- the aqueous reaction H2O + Y(OH)2(OYF(OH)(H2O))(H2O) → YF(OH)2(H2O) + Y(OH)3(H2O), undissociated molecules at 1 mol/L in pure water, no explicit solvent: PBE0-D3(BJ)/SMD//B3LYP-D4 (remark: checked against only a few measurements) Gibbs energy of reaction at 25 °C 45.6 kJ/mol
- Re interstitial in a-WN, relaxed from the largest voids, mean over sites: r²SCAN (remark: a learned potential made the glass) Bader charge of Re (at the easiest hop's saddle) 1.00 e, Bader volume of Re (at the easiest hop's saddle) 14.6 Å³, magnetic moment of Re (at the easiest hop's saddle) 0.0 μB, distance from Re to its nearest atom (at the easiest hop's saddle) 1.95 Å
- OH-terminated amorphous SiO2 (4.1 OH nm⁻²), bis(2,4-dimethylpentadienyl)ruthenium adsorbed on a full inhibitor layer of (dimethylamino)trimethylsilane (bound by SiMe3(NMe2) + H* → SiC3H9* + C2H7N; 2.8 per nm²), less one molecule per cell,, 1.45 nm² cell: transition-state theory on r2SCAN+rVV10 (remark: not checked against measurements; one patch of a glass that a learned potential made; the slab has a lower form; with estimated vibrations) Arrhenius activation energy of molecular desorption (250 °C) 0.64 eV, log10 of the prefactor of molecular desorption in s⁻¹ (250 °C) 18.9, log10 of the rate constant of molecular desorption in s⁻¹ (150 °C) 11.3, log10 of the rate constant of molecular desorption in s⁻¹ (250 °C) 12.8
- reaction SiH3(NH2)(g) + e⁻ → SiH2(NH2)⁺(g) + H(g) + 2e⁻: CCSD(T)//ωB97X-D3(BJ) (remark: not checked against measurements) thermochemical threshold energy at 0 K 10.52 eV
- gaseous CFClI, name: chlorofluoroiodomethyl radical: ωB97X-D3(BJ) C-F distance 1.329 Å, C-Cl distance 1.706 Å, C-I distance 2.072 Å, Cl-C-F angle 113 degrees, Cl-C-I angle 118 degrees, F-C-I angle 115 degrees
- c-Si, substitutional lithium atom, charge -1, 2 unpaired electrons, no free-carrier scattering: r2SCAN + T-matrix and Boltzmann transport (remark: this method missed its lab check on dopants that give free carriers; leaves out scattering by the defect's spin or reorientation; rough, as its electronic state depends on the k-points; rough, as an atom is too loosely held to be harmonic) threshold defect concentration (lowering the lattice thermal conductivity at 300 K by 10%) 1.3e+18 cm⁻³, threshold defect concentration (lowering the lattice thermal conductivity at 300 K by 50%) 2.4e+19 cm⁻³
- baddeleyite-type HfO2, oxygen vacancy paired with a substitutional indium impurity at the hafnium site, charge 0, spin 1/2, on the O site with 3 Hf at a mean 2.08 Å, about C1 symmetry, nucleus: O with 4 Hf at 2.13 to 2.32 Å, 4.11 Å from the atom with the most spin: r2SCAN on HSE06 geometries (remark: this charge is never the stable one; in a test radical the isotropic part was over 25% off the all-electron value) isotropic ¹⁷O hyperfine coupling a -17.0 MHz, axial ¹⁷O hyperfine coupling b (A∥ = a + 2b) -4.32 MHz
- interstitial H near the interface of HfO2 on Si(001), 0.6 Å into the Si from interface 1, the upper (001) face of Si against HfO2, bonded to 1 O at charge +1, bonded to 1 Hf + 1 Si at charge -1: HISS (remark: one site in one model; a metastable level in HSE06; the same calculation in HSE06 missed its lab check) transition level above valence band of Si (0/-1) 0.76 eV
- Si44N62H26 model of a-SiN:H with 20% hydrogen content, reaction Si-H + NH3 → Si-NH2 + H2 of one molecule with one Si-H bond, at one 1.48 Å bond picked as typical, with the attacked Si bonded to H at 1.48, N at 1.71, N at 1.75 and N at 1.75 Å, and the leaving H to 1 Si: rev-vdW-DF2 on r2SCAN+rVV10 geometries (remark: barely checked against measurements; the glass is a bond-switching model; probably about 0.2 eV too low, to judge by coupled cluster on molecules; the highest of 2 saddles) transition-state energy (relative to the free gas and the empty glass) 1.90 eV, activation barrier (from the molecule's lowest state beside the bond) 1.90 eV
- gas-phase dissociative ionization e⁻ + ZrMeF → ZrF⁺ + CH3 + 2 e⁻: CCSD(T)//ωB97X-D3(BJ) (remark: not checked against measurements; a ground state's spin is unsure) thermochemical threshold energy at 0 K 9.65 eV
- fourth transition state in the aqueous cleavage of the Ti-O bond of Ti(OH)3-OTi(OH)3 (a cluster model of TiO2) by H3PO4, 3 further explicit waters, etchant at 1 mol/L, a path on which the metal first binds the new group; at this point: Ti-O breaks: ωB97M-V/SMD//B3LYP-D4 Ti-O Wiberg bond order (bond to the leaving group) 0.04, intrinsic atomic orbital charge on the central Ti 1.52 e, intrinsic atomic orbital charge on the leaving O -0.76 e
- solid Cu(tfac)2, molecular crystal, space group P-1, 1 formula unit per primitive cell: rev-vdW-DF2 (remark: this method missed its lab check on differences between like compounds) change in zero-point energy on sublimation -4.5 kJ/mol
- beta-Si3N4 in P63/m, interstitial K, in the growth that favours it most, with chemical potentials relative to the elements of -0.12 eV for K: r2SCAN with HSE06 band edges (remark: a lower state may be missing; not checked against measurements) formation energy with Fermi level at valence band top (charge +1) -1.33 eV, formation energy with Fermi level in mid gap 1.56 eV
- amorphous InGaZnO4 (cooled at 3 K/ps), In atom (bonded to 5 O; 2.72 Å from the defect) at an O vacancy (charge 0; the missing O was bonded to 3 In and 1 Zn; nearest metals In at 1.4 Å, In at 2.0 Å, In at 2.7 Å, Zn at 2.7 Å and Ga at 3.1 Å): LAK on r2SCAN geometries (remark: such values missed their lab check, which had only other elements; a learned potential made the glass; it may ionize in a larger cell) quadrupole coupling C_Q of ¹¹⁵In 193 MHz
- bare Mo(110), inhibitor layer of methoxytrimethylsilane (bound by SiMe3(OMe) → SiC4H11O* + ½ H2), 1.54 nm² cell: rev-vdW-DF2//r2SCAN+rVV10 (remark: r2SCAN+rVV10 missed its lab check on layers' densities and losses; its electronic state is in doubt) reaction energy per added molecule (from 2.6 to 3.3 per nm²) 0.82 eV
- bare NiSi(010), in the setting Pnma, whose b is the shortest axis, Cl atom (bonded to Si, and to Ni of the surface) of intact adsorbed SiH3Cl, coverage 0.89 per nm²: RPBE ΔSCF on r2SCAN+rVV10 geometries (remark: its lab check passed, but had no case like this; the thin slab distorts; the surface is metastable, as it has a lower form; partly dissociated, with a bond stretched by over 18%; at best metastable, as a reacted form is lower) core-level Cl 2p3/2 binding energy (from the Fermi level, calibrated to one measured line) 198.14 eV